a regular Si-Si bond near the interface of SiO2 on Si(001), 0.2 Å into the amorphous SiO2 from interface 2, at a site bonded to 1 O + 3 Si, Fermi level at the VBM of Si by HISS (remark: one site in one model; not checked against measurements) => E_form in charge state q = 0, referenced to the as-built neutral configuration 0.00 eV
a regular Si atom (as a self-trapping site) near the interface of HfO2/SiO2 on Si0.75Ge0.25(001) strained to Si, 0.9 Å into the amorphous SiO2 from interface 3, the second interface of SiO2 with HfO2, at a site bonded to 4 O, Fermi level at the VBM of Si0.75Ge0.25 by HISS (remark: one site in one model; not checked against measurements) => E_form in charge state q = 0, referenced to the as-built neutral configuration 0.00 eV